DFT results

1. CsAcSeTe [R3m, No. 160], uniaxial strain ∥ [0001]: -2.4%, transverse dimensions constant: PET-OMat-S (machine-learned potential) (remark: without LO-TO splitting) highest optical phonon frequency at Γ 125 1/cm
2. HfZr₂Ga₃Al₆ [Fmmm, No. 69]: DFT-LDA computed bandgap 0.0 eV
3. Co₄Pt [Immm, No. 71], with the lattice vectors of Co₄Ni: r2SCAN meta-GGA computed bandgap 0.0 eV
4. platinum monogermanide [P4/nmm, No. 129]: optB88-vdW electronic density of states near the Fermi level (within about 0.2 eV) 0.203 states/eV per atom